DFT results

| Crystal | Space group | System | Method | Result |
|---|---|---|---|---|
| BiCuOTe | P4/nmm, #129 | (100) face, 6.1 Å film | PBE | surface energy 0.35 J/m2 |
| FeCo2 | Cmcm | (001) surface, 10.2 Å film | PBEsol | work function 5.12 eV |